At the DFT-r2SCAN level, ScNbSi2 (P2/c) shows an elastic constant C11 of 330 GPa, an elastic constant C12 of 26.2 GPa, an elastic constant C13 of 77.6 GPa, an elastic constant C22 of 322 GPa, an elastic constant C23 of 73.8 GPa and an elastic constant C33 of 333 GPa.